When body-centered cubic columbium is calculated with r2SCAN, the density is 8.56 g/cm3, the crystal binding energy relative to isolated atoms is 6.41 eV/atom and the electronic density of states at the Fermi level N(E$_{F}$) is 1.447 per eV per atom. Experimentally, it has a density of 8.6 g/cm³ (bcc, 293 K) and a cohesive energy of 725.9 kJ/mol (enthalpy of atomization at 298 K).